Q: What does PBE0 give for the Y-Y pair (Y$_\text{Zr}$–Y$_\text{Zr}$) in monoclinic ordered Hf$_{0.5}$Zr$_{0.5}$O$_2$ [No. 7] (ordered alloy)?
A: The transition level above valence band (0/-2) is 1.42 eV.

Q: What does r²SCAN+rVV10 with HSE06 band edges give for a Se self-interstitial (Se$_\text{i}$) in orthorhombic AsInSe$_3$ [No. 36]?
A: The transition level above valence band (+2/0) is 0.34 eV and the transition level below conduction band (+2/0) is 0.89 eV.